At the r2SCAN meta-GGA level, interstitial H in amorphous InGaZnO4 (cooled at 270 K/ps) (charge +1, as a hydroxyl whose O is bonded to Zn at 1.86 Å, Zn at 1.96 Å, with the next O 1.66 Å from H) (remark: a learned potential made the glass; this method's wavenumbers just missed their lab check) shows an O-H stretching frequency in the harmonic approximation of 3335 cm⁻¹, an O–H bond distance of 0.983 angstrom and a H Bader charge of 0.61 e.

According to r2SCAN meta-GGA, interstitial hydrogen in amorphous indium gallium zinc oxide (In:Ga:Zn = 2:1:2) (charge -1, as a hydroxyl whose O is bonded to Zn at 1.90 Å, In at 2.10 Å, with the next O 1.46 Å from H) (remark: a learned potential made the glass; this method's wavenumbers just missed their lab check) has an O-H stretching frequency in the harmonic approximation of 2735 cm⁻¹, an O–H bond distance of 1.011 angstrom and a H Bader charge of 0.63 e.

At the r2SCAN meta-GGA level, a-Ga₂O₃:H_i (charge -1, as a hydroxyl whose O is bonded to Ga at 1.96 Å, Ga at 1.99 Å, with the next O 1.63 Å from H) (remark: a learned potential made the glass; this method's wavenumbers just missed their lab check) shows an O-H stretching frequency in the harmonic approximation of 3215 cm⁻¹, an O–H bond distance of 0.988 angstrom and a H Bader charge of 0.62 e.

According to r2SCAN meta-GGA, interstitial hydrogen in amorphous indium gallium zinc oxide (In:Ga:Zn = 3:1:1) (charge +1, as a hydroxyl whose O is bonded to In at 2.20 Å, In at 2.21 Å, In at 2.38 Å, with the next O 1.69 Å from H) (remark: a learned potential made the glass; this method's wavenumbers just missed their lab check) has an O-H stretching frequency in the harmonic approximation of 2904 cm⁻¹, an O–H bond distance of 1.009 angstrom and a H Bader charge of 0.63 e.

According to r2SCAN meta-GGA, hydrogen interstitial (H_i) in amorphous In-Ga oxide with In:Ga = 1:2 (charge +1, as a hydroxyl whose O is bonded to In at 2.07 Å, In at 2.17 Å, with the next O 1.87 Å from H) (remark: a learned potential made the glass; this method's wavenumbers just missed their lab check) has an O-H stretching frequency in the harmonic approximation of 3481 cm⁻¹, an O–H bond distance of 0.977 angstrom and a H Bader charge of 0.60 e.

According to r2SCAN meta-GGA, hydrogen interstitial (H_i) in amorphous In-Ga oxide with In:Ga = 2:1 (charge +1, as a hydroxyl whose O is bonded to Ga at 1.98 Å, Ga at 2.10 Å, In at 2.14 Å, with the next O 1.66 Å from H) (remark: a learned potential made the glass; this method's wavenumbers just missed their lab check) has an O-H stretching frequency in the harmonic approximation of 2915 cm⁻¹, an O–H bond distance of 1.005 angstrom and a H Bader charge of 0.64 e.

At the r2SCAN meta-GGA level, interstitial H in amorphous In-Ga-Sn oxide (In:Ga:Sn = 4:1:1) (charge -1, as a hydroxyl whose O is bonded to Sn at 2.23 Å, In at 2.27 Å, In at 2.59 Å, with the next O 1.64 Å from H) (remark: a learned potential made the glass; this method's wavenumbers just missed their lab check) shows an O-H stretching frequency in the harmonic approximation of 2852 cm⁻¹, an O–H bond distance of 1.009 angstrom and a H Bader charge of 0.61 e.

According to r2SCAN meta-GGA, interstitial H in amorphous In-Ga-Zn oxide (In:Ga:Zn = 1:3:6) (charge +1, as a hydroxyl whose O is bonded to Ga at 1.89 Å, Zn at 2.06 Å, with the next O 2.64 Å from H) (remark: a learned potential made the glass; this method's wavenumbers just missed their lab check) has an O-H stretching frequency in the harmonic approximation of 3762 cm⁻¹, an O–H bond distance of 0.965 angstrom and a H Bader charge of 0.57 e.

At the r2SCAN meta-GGA level, interstitial H in amorphous In-Ga-Zn oxide (In:Ga:Zn = 4:1:1) (charge -1, as a hydroxyl whose O is bonded to In at 2.11 Å, In at 2.13 Å, with the next O 2.1 Å from H) (remark: a learned potential made the glass; this method's wavenumbers just missed their lab check) shows an O-H stretching frequency in the harmonic approximation of 3573 cm⁻¹, an O–H bond distance of 0.974 angstrom and a H Bader charge of 0.59 e.

According to r2SCAN meta-GGA, interstitial hydrogen in amorphous indium gallium zinc oxide (In:Ga:Zn = 1:1:2) (charge +1, as a hydroxyl whose O is bonded to Ga at 1.87 Å, Zn at 1.93 Å, with the next O 1.61 Å from H) (remark: a learned potential made the glass; this method's wavenumbers just missed their lab check) has an O-H stretching frequency in the harmonic approximation of 2800 cm⁻¹, an O–H bond distance of 1.012 angstrom and a H Bader charge of 0.63 e.

According to r2SCAN meta-GGA, interstitial H in amorphous In-Ga oxide (In:Ga = 3:1) (charge -1, as a hydroxyl whose O is bonded to In at 2.15 Å, In at 2.20 Å, with the next O 1.59 Å from H) (remark: a learned potential made the glass; this method's wavenumbers just missed their lab check) has an O-H stretching frequency in the harmonic approximation of 2520 cm⁻¹, an O–H bond distance of 1.028 angstrom and a H Bader charge of 0.62 e.

At the r2SCAN meta-GGA level, interstitial hydrogen in amorphous indium gallium zinc oxide (In:Ga:Zn = 1:4:1) (charge +1, as a hydroxyl whose O is bonded to Ga at 2.01 Å, Ga at 2.12 Å, In at 2.26 Å, with the next O 1.71 Å from H) (remark: a learned potential made the glass; this method's wavenumbers just missed their lab check) shows an O-H stretching frequency in the harmonic approximation of 3249 cm⁻¹, an O–H bond distance of 0.989 angstrom and a H Bader charge of 0.61 e.